First-principles data

r²SCAN predicts that the 12 O atoms (those within 4 Å of the defect) at an O vacancy (charge 0; the missing O was bonded to 1 In, 1 Ga and 2 Zn; nearest metals Ga at 1.5 Å, In at 1.9 Å, Zn at 2.4 Å, Zn at 2.5 Å and Zn at 3.6 Å) in amorphous InGaZnO4 of low density (5.24 g/cm³) (remark: not checked against measurements; a learned potential made the glass) has a mean initial-state ΔEB(O 1s) relative to the same atoms with no defect of 0.00 eV.